First-principles data

According to HISS, F on O's site in amorphous InGaZnO4 (at an O site originally bonded to Ga at 1.81 Å, Zn at 2.00 Å, In at 2.10 Å, Fermi level at the conduction band minimum, against ½F2 and ½O2) (remark: a learned potential made the glass; not checked against measurements; one site in one model) has a formation energy (charge +1) of -0.52 eV.